Relaxed structures from a DFT study of CH3CC adsorbed on Ru/Si-terminated CsCl-type RuSi(110) precovered with 14.4 Si per nm²

They can include metastable forms and reference structures, such as a clean host or a free molecule. Learned potentials proposed many of the starting structures, and made any amorphous part.

A slab (C3H3Ru32Si46), relaxed in rev-vdW-DF2 with the first 32 atoms held:
84
Lattice="10.1525 0 0 -3.3842 9.5719 0 0 0 25" pbc="T T F"
Ru 0.846 1.196 6
Si 3.384 1.196 6
Ru 5.922 1.196 6
Si 8.46 1.196 6
Si 0 3.59 6
Ru 2.538 3.59 6
Si 5.076 3.59 6
Ru 7.614 3.59 6
Ru -0.846 5.982 6
Si 1.692 5.982 6
Ru 4.23 5.982 6
Si 6.768 5.982 6
Si -1.692 8.375 6
Ru 0.846 8.375 6
Si 3.384 8.375 6
Ru 5.922 8.375 6
Si 0 0 8.072
Ru 2.538 0 8.072
Si 5.076 0 8.072
Ru 7.614 0 8.072
Ru -0.846 2.393 8.072
Si 1.692 2.393 8.072
Ru 4.23 2.393 8.072
Si 6.768 2.393 8.072
Si -1.692 4.786 8.072
Ru 0.846 4.786 8.072
Si 3.384 4.786 8.072
Ru 5.922 4.786 8.072
Ru -2.538 7.179 8.072
Si 0 7.179 8.072
Ru 2.538 7.179 8.072
Si 5.076 7.179 8.072
Si 3.409 1.229 10.107
Ru 5.89 1.205 10.135
Si 8.435 1.159 10.147
Si 5.088 3.624 10.14
Ru 7.596 3.582 10.12
Ru -0.856 5.99 10.123
Ru 4.237 5.981 10.146
Si 6.824 6.006 10.123
Si 3.355 8.32 10.127
Si -1.671 8.396 10.122
Ru 0.837 8.368 10.126
Ru 5.948 8.375 10.14
Ru 0.847 1.206 10.159
Si -0.057 3.57 10.201
Ru 2.548 3.592 10.176
Si 1.668 5.928 10.175
Si 6.778 2.38 12.111
Si -0.025 7.081 12.121
Si 5.077 7.193 12.133
Si 1.731 9.519 12.124
Si 0.053 0.029 12.22
Ru 2.688 0.189 12.202
Ru 9.151 2.229 12.229
Si 1.724 2.393 12.175
Ru 6.045 5 12.217
Ru 2.381 7.043 12.223
Ru 4.117 9.4 12.157
Ru 4.394 2.588 12.32
Ru 0.708 4.628 12.266
Si 3.415 4.825 12.308
Ru -2.416 7.396 12.324
Si 8.455 4.564 12.682
Si 3.96 0.812 14.241
Si -0.868 8.338 14.238
Si 5.758 3.797 14.277
Si 7 6.017 14.262
Si 6.33 0.26 14.419
Si -0.044 1.209 14.448
Si 7.93 1.942 14.438
Si 1.109 6.942 14.434
Si 4.485 8.119 14.381
Si 1.271 3.14 14.483
Si 3.323 6.069 14.527
Si 3.613 3.101 14.707
C 8.282 4.704 14.668
Si -0.046 4.964 14.729
Si 6.9 8.319 14.667
C 7.464 3.574 15.255
C 7.308 3.547 16.773
H 6.647 2.727 17.099
H 6.882 4.496 17.141
H 8.289 3.406 17.256

A slab (C3H3Ru32Si46), relaxed in rev-vdW-DF2 with the first 32 atoms held:
84
Lattice="10.1525 0 0 -3.3842 9.5719 0 0 0 25" pbc="T T F"
Ru 0.846 1.196 6
Si 3.384 1.196 6
Ru 5.922 1.196 6
Si 8.46 1.196 6
Si 0 3.59 6
Ru 2.538 3.59 6
Si 5.076 3.59 6
Ru 7.614 3.59 6
Ru -0.846 5.982 6
Si 1.692 5.982 6
Ru 4.23 5.982 6
Si 6.768 5.982 6
Si -1.692 8.375 6
Ru 0.846 8.375 6
Si 3.384 8.375 6
Ru 5.922 8.375 6
Si 0 0 8.072
Ru 2.538 0 8.072
Si 5.076 0 8.072
Ru 7.614 0 8.072
Ru -0.846 2.393 8.072
Si 1.692 2.393 8.072
Ru 4.23 2.393 8.072
Si 6.768 2.393 8.072
Si -1.692 4.786 8.072
Ru 0.846 4.786 8.072
Si 3.384 4.786 8.072
Ru 5.922 4.786 8.072
Ru -2.538 7.179 8.072
Si 0 7.179 8.072
Ru 2.538 7.179 8.072
Si 5.076 7.179 8.072
Ru 0.839 1.18 10.11
Si 3.373 1.286 10.149
Ru 2.561 3.618 10.07
Si 5.102 3.633 10.135
Ru 7.622 3.563 10.147
Si -1.668 8.402 10.141
Ru 0.833 8.352 10.094
Ru 5.883 1.207 10.152
Si 8.438 1.169 10.184
Si 0.025 3.518 10.212
Ru -0.847 5.934 10.172
Si 1.648 5.927 10.159
Ru 4.239 6.001 10.155
Si 6.801 6.01 10.181
Si 3.357 8.342 10.164
Ru 5.904 8.38 10.15
Si 3.337 4.828 12.126
Si 1.711 9.475 12.12
Si 0.064 -0.001 12.16
Ru 2.682 0.104 12.16
Si 6.707 2.426 12.186
Ru 4.223 2.589 12.239
Si -1.609 4.712 12.211
Ru 6.009 4.86 12.212
Ru 2.363 7.054 12.202
Si -0.043 7.181 12.168
Si 5.077 7.162 12.18
Ru -2.481 7.292 12.221
Ru 4.097 9.443 12.242
Ru 9.207 2.229 12.261
Ru 0.852 4.531 12.291
Si 1.617 2.21 12.786
Si 4.165 1.253 14.17
Si 7.676 5.941 14.347
Si -0.169 1.176 14.435
Si 4.023 3.993 14.4
Si 3.236 6.29 14.39
Si 6.387 0.323 14.518
Si 7.835 2.169 14.461
Si -0.206 5.194 14.508
Si 1.004 7.217 14.489
Si 4.602 8.173 14.453
Si 7.024 8.265 14.49
Si -0.812 8.915 14.534
Si 6.375 4.074 14.594
C 1.534 1.884 14.778
Si 1.59 3.753 14.823
C 2.666 1.083 15.391
C 2.883 1.191 16.89
H 3.757 0.607 17.216
H 3.038 2.238 17.204
H 2 0.81 17.432

A slab (C3H3Ru32Si46), relaxed in rev-vdW-DF2 with the first 32 atoms held:
84
Lattice="10.1525 0 0 -3.3842 9.5719 0 0 0 25" pbc="T T F"
Ru 0.846 1.196 6
Si 3.384 1.196 6
Ru 5.922 1.196 6
Si 8.46 1.196 6
Si 0 3.59 6
Ru 2.538 3.59 6
Si 5.076 3.59 6
Ru 7.614 3.59 6
Ru -0.846 5.982 6
Si 1.692 5.982 6
Ru 4.23 5.982 6
Si 6.768 5.982 6
Si -1.692 8.375 6
Ru 0.846 8.375 6
Si 3.384 8.375 6
Ru 5.922 8.375 6
Si 0 0 8.072
Ru 2.538 0 8.072
Si 5.076 0 8.072
Ru 7.614 0 8.072
Ru -0.846 2.393 8.072
Si 1.692 2.393 8.072
Ru 4.23 2.393 8.072
Si 6.768 2.393 8.072
Si -1.692 4.786 8.072
Ru 0.846 4.786 8.072
Si 3.384 4.786 8.072
Ru 5.922 4.786 8.072
Ru -2.538 7.179 8.072
Si 0 7.179 8.072
Ru 2.538 7.179 8.072
Si 5.076 7.179 8.072
Si 8.431 1.155 10.15
Si 5.09 3.624 10.135
Ru 7.602 3.598 10.125
Ru 4.245 5.985 10.147
Si 6.79 6.033 10.112
Si -1.66 8.421 10.132
Ru 0.843 8.386 10.122
Ru 5.917 8.385 10.14
Ru 0.861 1.2 10.157
Si 3.423 1.23 10.165
Ru 5.913 1.196 10.179
Si -0.014 3.546 10.153
Ru 2.558 3.588 10.153
Si 1.662 5.93 10.156
Ru -0.849 5.991 10.15
Si 3.362 8.328 10.179
Si 10.096 0.026 12.131
Si 6.762 2.404 12.124
Si -1.638 4.74 12.106
Ru 9.141 2.245 12.214
Si 1.719 2.363 12.172
Ru 0.758 4.579 12.231
Si 3.422 4.843 12.242
Ru 6.066 5.003 12.227
Ru 2.362 7.024 12.184
Si 5.042 7.166 12.236
Si -0.057 7.269 12.153
Ru -2.463 7.355 12.23
Si 1.718 9.504 12.202
Ru 2.678 0.149 12.259
Ru 4.367 2.643 12.322
Ru 4.132 9.368 12.272
Si 5.941 3.701 14.244
Si 7.433 5.819 14.19
Si -2.773 8.643 14.323
Si 4.075 1.096 14.362
Si -0.134 1.376 14.408
Si 7.787 2.154 14.445
Si 0.906 6.791 14.379
Si 6.349 0.314 14.487
Si 1.187 3.294 14.455
Si -0.481 4.919 14.469
Si 3.12 6.06 14.46
Si 3.614 3.468 14.647
Si 4.321 8.04 14.7
Si -0.483 8.727 14.678
C 6.055 7.754 15.309
C 6.488 6.505 15.698
H 4.837 5.721 16.835
H 6.305 4.693 16.898
C 5.946 5.731 16.857
H 6.233 6.236 17.794

A slab (C3H3Ru32Si46), relaxed in rev-vdW-DF2 with the first 32 atoms held:
84
Lattice="10.1525 0 0 -3.3842 9.5719 0 0 0 25" pbc="T T F"
Ru 0.846 1.196 6
Si 3.384 1.196 6
Ru 5.922 1.196 6
Si 8.46 1.196 6
Si 0 3.59 6
Ru 2.538 3.59 6
Si 5.076 3.59 6
Ru 7.614 3.59 6
Ru -0.846 5.982 6
Si 1.692 5.982 6
Ru 4.23 5.982 6
Si 6.768 5.982 6
Si -1.692 8.375 6
Ru 0.846 8.375 6
Si 3.384 8.375 6
Ru 5.922 8.375 6
Si 0 0 8.072
Ru 2.538 0 8.072
Si 5.076 0 8.072
Ru 7.614 0 8.072
Ru -0.846 2.393 8.072
Si 1.692 2.393 8.072
Ru 4.23 2.393 8.072
Si 6.768 2.393 8.072
Si -1.692 4.786 8.072
Ru 0.846 4.786 8.072
Si 3.384 4.786 8.072
Ru 5.922 4.786 8.072
Ru -2.538 7.179 8.072
Si 0 7.179 8.072
Ru 2.538 7.179 8.072
Si 5.076 7.179 8.072
Ru 0.829 1.209 10.082
Si 3.392 1.203 10.094
Ru 5.912 1.204 10.136
Si 8.461 1.187 10.148
Si 0.01 3.592 10.148
Ru 7.613 3.59 10.127
Ru -0.857 5.99 10.137
Si -1.696 8.366 10.094
Ru 2.543 3.612 10.178
Si 5.092 3.573 10.164
Si 1.691 5.989 10.213
Ru 4.21 5.997 10.203
Si 6.789 5.973 10.164
Ru 0.882 8.35 10.152
Si 3.378 8.374 10.213
Ru 5.903 8.364 10.178
Ru 2.491 0.033 12.067
Ru 7.593 0.09 12.242
Ru -0.819 2.373 12.171
Si 1.717 2.365 12.185
Si 6.831 2.407 12.184
Si 3.439 4.743 12.162
Ru 5.98 4.746 12.24
Si 8.469 4.721 12.184
Ru 0.753 4.776 12.244
Si 5.135 7.142 12.162
Si 0.023 7.165 12.164
Si -3.349 9.557 12.186
Si 1.713 9.555 12.163
Ru 4.204 2.33 12.255
Ru -2.488 7.226 12.256
Ru 2.436 7.251 12.509
Si 3.735 0.61 14.183
Si -1.022 8.24 14.183
Si 5.512 3.096 14.331
Si 7.38 5.737 14.329
Si 9.377 0.902 14.363
Si 0.586 2.826 14.363
Si 2.835 5.286 14.364
Si 4.422 7.531 14.363
Si 7.069 1.221 14.495
Si -0.487 4.894 14.496
C 5.696 4.947 14.458
Si 3.097 2.809 14.56
Si 6.844 8.112 14.56
Si 0.985 6.784 14.666
Si 2.392 8.775 14.666
C 4.583 5.733 15.097
C 4.638 5.695 16.624
H 4.573 4.652 16.984
H 5.6 6.105 16.983
H 3.822 6.272 17.085
